At the optB88-vdW level, the (101) surface of FePt5Zn4 (P4/mmm) (11.1 Å film) shows a density of electronic states g(E) within roughly 0.2 eV on either side of the Fermi level of 0.437 states/eV per atom, a spin polarization around the Fermi energy of -29.89 % and a maximum spin magnetic moment on a single atom of 3.088 μB.
At the DFT-PBEsol level, the P_O defect (site 2 of 4) in ScCu4In3O8 (P2/m) (1 in every 16 substituted) (remark: doubtful: the moment doesn't fit the electron count, so bands are partly filled on this k-mesh) shows a net spin magnetic moment per cell of 0.877 μB and a maximum spin magnetic moment on a single atom of 0.156 μB.
According to MS0, the neutral Va_Sr defect in Sr2Pt3Sn (R-3m) (24 atoms per supercell) has a density of electronic states g(E) within roughly 0.4 eV on either side of the Fermi level of 0.440 states/eV per atom.
According to DFT-r2SCAN, a thin (10-10)-oriented layer of Pd2Ga2Al (film thickness ~11 Å, plane indexed on the ordered lattice, Sn replacing the outermost Ga atoms) has an electron work function of 4.56 eV.
Experimentally, undoped ZnS (8H, P63mc) has a band gap of 3.83 eV. According to DFT-HSE06, the I_S defect (site 4 of 4) in 8H-ZnS (P63mc) (3.12% I doping) (remark: doubtful) has a calculated largest energy gap near the Fermi level of 2.217 eV, a net spin magnetic moment per cell of 0.500 μB and a maximum spin magnetic moment on a single atom of 0.041 μB.
According to HSE12s, a (11-20)-oriented surface of Hf2WTiC4 (R3m) (film 4.7 angstroms in thickness) (remark: doubtful: it includes the strain energy of another functional's geometry) has an E_surf of 3.77 J/m2.
According to rMS-RPBEl, the neutral Va_Ti defect in Ti6NO (R-3) (32-atom simulation cell, with respect to the elemental phases) (remark: doubtful: it includes the strain energy of another functional's geometry) has a formation enthalpy of 3.14 eV.
At the PET-OMat-S (machine-learned potential) level, a (11-20)-oriented surface of Mg2InN (R-3m) (film 8.0 angstroms in thickness) shows an E_surf of 1.07 J/m2.
At the r²SCAN-L level, Ir2Rh7 (P-31m) shows a density of electronic states g(E) within roughly 0.2 eV on either side of the Fermi level of 1.250 states/eV per atom.
At the DFT-r2SCAN level, the neutral Va_Ir defect in SrRu2IrGa4 (R-3m) (32 atoms per supercell) shows an average nearest-neighbor outward relaxation at the defect site of -0.113 Å and a maximum host-atom displacement of 0.227 Å.
At the DFT-PBEsol level, a (1 0 0)-oriented surface of HfCoPt2 (I4/mmm) (film 3.9 angstroms in thickness) shows an electron work function of 4.52 eV.
At the DFT-r2SCAN level, CaGe3 (I4/mmm) shows a mean atomic volume of 20.7 Å3/atom.
According to SOGGA11, Fe substituting for Ni in TiRh2Ni (P4/mmm) (1 in 8) (remark: doubtful) has a net spin magnetic moment per cell of 2.172 μB.
According to DFT-HSE06, the neutral Va_Se defect (site 1 of 2) in MnGa2S2Se2 (P1) (35 atoms per supercell) has an average nearest-neighbor outward relaxation at the defect site of -0.151 Å and a maximum host-atom displacement of 0.649 Å.
At the DFT-HSE06 level, Cd7ZnTe8 (P3m1) shows a length of lattice vector a of 4.596 Å and a cell parameter along the c axis of 30.23 Å.
According to DFT (LDA), trirutile-type NiTa2O6 (remark: doubtful) has a calculated largest energy gap near the Fermi level of 0.628 eV.
At the rVV10 level, a neutral S vacancy (next to 3 Zr) in Zr3NbS8 (R-3m) (24-atom cell, from the pure elements) shows a formation enthalpy of 3.76 eV.
At the DFT-PBEsol level, the Ge_Al defect in NbCo3Al2 (P4/mmm) (1 in every 8 substituted) shows an energy of substitution of 0.37 eV.
According to DFT-r2SCAN, the N_O defect in Na2H4AlO4Cl (P4/nmm) (1 in every 16 substituted) has a net spin magnetic moment per cell of 1 μB and a maximum spin magnetic moment on a single atom of 0.601 μB.
According to DFT-r2SCAN, a (1 1 0)-oriented surface of HfZr2Cu (P4/mmm) (film 4.4 angstroms in thickness) has a density of electronic states g(E) within roughly 0.2 eV on either side of the Fermi level of 0.910 states/eV per atom.
According to DFT-PBEsol, a neutral Ga vacancy (site 1 of 2) in Ga4Al3As7 (R3) (56-atom cell, from the pure elements) (remark: doubtful) has a formation enthalpy of 3.43 eV.
At the DFT-r2SCAN level, Cu2Sn (P4/nmm) shows a length of lattice vector a of 3.904 Å and a cell parameter along the c axis of 6.177 Å.
According to rVV10, a sheet of VPdTe4 (Cm) (1 layer) has a cleavage energy of 0.53 J/m2.
At the DFT-HSE06 level, Cd4S3Te (Pm) shows a calculated largest energy gap near the Fermi level of 1.242 eV and a calculated ε(lowest unoccupied) − ε(highest occupied) of 1.242 eV.
At the rev-vdW-DF2 level, the Ga_Zn defect in HfZrZn4 (F-43m) (1 in every 16 substituted) (remark: doubtful: it includes the strain energy of another functional's geometry) shows an energy of substitution of -0.47 eV.
According to r²SCAN+SOC, a (1 1 0)-oriented surface of MoIr3Al2 (P4/mmm) (film 4.1 angstroms in thickness) has an E_surf of 2.65 J/m2.
According to DFT (LDA), a (1 0 0)-oriented surface of CaCu2GeSe4 (I-42m) (film 15.2 angstroms in thickness) has an E_vac − E_VBM of 5.09 eV.
At the DFT-HSE06 level, the Fe_Pd defect in B2 PdIn (6.25% Fe doping) (remark: doubtful) shows a net spin magnetic moment per cell of 2.704 μB.
At the DFT-PBEsol level, the W_Mn defect in L12 MnNi3 (Pm-3m) (1 in every 8 substituted) shows an energy of substitution of -0.31 eV.
According to PBEsol+DMFT, Fe4Co8Si3Ge (Pm-3m) has a largest persistent d-electron local moment in the paramagnet of 2.501 μB and a largest instantaneous d-shell magnetic moment of 2.709 μB.
At the AM05 level, a (1 0 0)-oriented surface of BiVO4 (C2) (film 6.3 angstroms in thickness) shows an EA of 4.47 eV.
According to DFT-HSE06, a (1 1 0)-oriented surface of Nb2WCrC2 (P4mm) (film 11.1 angstroms in thickness) (remark: doubtful: it includes the strain energy of another functional's geometry) has an E_surf of 2.38 J/m2.